First-principles data

An H atom (neighbours In at 1.89 Å (which has 5 O), In at 1.90 Å (5 O); nearest O at 2.68 and 2.73 Å) at interstitial H (charge -1; as H on metal; nearest metals In at 1.9 Å, In at 1.9 Å, Ga at 2.8 Å, Ga at 2.8 Å and Zn at 3.2 Å) in non-crystalline InGaZnO₄ was studied in HSE06 on r2SCAN geometries (remark: such values missed their lab check, which had only other elements; a learned potential made the glass; usually not the lowest form at this charge; includes a lasting rearrangement of the glass), where its quadrupole coupling C_Q of ²H equals 0.071 MHz and its field-gradient asymmetry η equals 0.14.